Calculated properties

DFT (r2SCAN) gives a neutral Ba vacancy in BaInBO3F2 (space group P-62c) (48-atom cell) a net spin moment of the cell of 2 μB and a largest spin moment on one atom of 0.081 μB.
DFT (PBEsol) predicts that Co1 Hf1 Si1 (space group #44) (under -0.75% of biaxial strain in the (110) plane (on the ordered crystal's own axes)) (remark: doubtful) has a density of states within about 0.4 eV of the Fermi level of 1.084 states/eV per atom and a spin polarisation near the Fermi level of -19.54 %.
DFT (PBEsol) predicts that a (010)-oriented Mo1 W4 surface (space group #69) (6.7 Å film) has a surface energy of 3.59 J/m2.
PET-OMat-S (machine-learned potential) gives a (010)-oriented ottemannite ditin trisulfide surface (5.7 Å film) a surface energy of 0.31 J/m2.
DFT-LDA predicts that C1 Ge1 Si2 (space group #156) has a density of states within about 0.4 eV of the Fermi level of 0.157 states/eV per atom.
DFT (PBE) predicts that Al1 Ru2 Ta1 (space group #123) (remark: without LO-TO splitting) has a highest zone-center phonon frequency of 352 cm-1.
DFT (PBE) predicts that C5 Hf6 (space group #12) has an elastic Debye temperature of 489.3 K.
DFT (r2SCAN) gives a (100)-oriented As1 In3 P2 surface (space group #119) (8.5 Å film) an electron affinity of 4.01 eV.
PBE+D2 predicts that a sheet of Zn2PBr (space group R3m) (1 layer) (remark: doubtful) has an electron affinity of 3.69 eV.
DFT (PBEsol) predicts that a (001)-oriented Hf1 Si1 Ti1 surface (space group #63) (8.6 Å film) has a surface energy of 1.65 J/m2.
DFT (r2SCAN) predicts that ThSbTe (space group P4/nmm) has a lattice constant a of 4.449 Å, a lattice constant c of 9.175 Å, a density of 8.802 g/cm³, a mean distance to the nearest neighbour of 3.242 Å and a shortest distance between two atoms of 3.146 Å.
MACE-MPA-0 (machine-learned potential) predicts that Co1 Cu3 Ni2 (space group #47) has a formation energy of 0.01 eV/atom.
r2SCAN+SOC gives C5 Ge3 Pb2 Si4 Sn2 (space group #6) (remark: doubtful: it includes the strain energy of another functional's geometry) a formation energy of 0.57 eV/atom.
DFT (r2SCAN) predicts that Ge3 Y1 (space group #15) has a lattice constant a of 4.010 Å, a lattice constant b of 21.09 Å and a lattice constant c of 3.911 Å.
DFT (PBE) predicts that Al1 As1 Bi1 Ga1 (space group #160) has a lattice constant a of 4.314 Å, a lattice constant c of 21.19 Å, a density of 5.552 g/cm³, a mean distance to the nearest neighbour of 2.568 Å and a shortest distance between two atoms of 2.484 Å.
DFT (PBE) predicts that a germanium dopant on an indium site in B1 In1 P2 (space group #115) (1 in 8) has a lattice constant a of 3.582 Å, a mean distance from the doped site to its 4 nearest neighbours of 2.388 Å and a change in volume per atom of -1.333 %.
HSE06@PBE gives the (110) surface of HfMoN2O2 (space group C2/m) (3.7 Å film) an electron affinity of 3.71 eV.
SevenNet-0 (machine-learned potential) gives a (11-20)-oriented Pb2 S1 Se1 surface (space group #166) (8.5 Å film) a surface energy of 0.22 J/m2.
DFT (PBE) predicts that a (11-20)-oriented Ga1 In1 Li3 surface (space group #160) (6.9 Å film) has a surface energy of 0.68 J/m2.
DFT (PBE) predicts that a cobalt dopant on a chromium site in rhombohedral lanthanum chromium oxide (1 in 6) has a substitution energy of 2.78 eV.
vdW-DF-cx predicts that C3 Ta2 Zr1 (space group #71) (remark: doubtful: it includes the strain energy of another functional's geometry) has a formation energy of -0.87 eV/atom.
PBE+D3 gives Bi1 S1 Sb3 Se3 Te2 (space group #8) (remark: doubtful: the gap is so narrow that the bands may be crossed or inverted) a theoretical band gap of 0.03 eV.
BLYP predicts that Ag1 Cu1 Ni4 Sn2 (space group #123) has a theoretical band gap of 0.00 eV.
DFT (PBEsol) predicts that a (10-10)-oriented NiAs-type manganese monoantimonide surface (space group #194) (14.2 Å film) has a net magnetic moment of 1.65 μB/atom.